DFT results

Formula; System; Method; Remark; log10 of the backward rate constant (s⁻¹) at 250 °C; log10 of the reaction probability per impingement at T = 250 °C
chlorinated monoclinic HfO2(-111), with 2.3 terminal Cl and 6.9 bridging Cl per nm²; reaction Mo(PhEt)2 → Mo(PhEt)* + PhEt (Mo(PhEt)2 = bis(ethylbenzene)molybdenum), 1.31 nm² cell, gas at 10 Pa; transition-state theory on optB88-vdW//r²SCAN+rVV10; "r2SCAN+rVV10 missed its lab check on sticking probabilities; a lower path may exist; a spin crossing wasn't calculated; includes the strain of a crowded layer; the saddle may be that of another motion"; 7.3; -9.3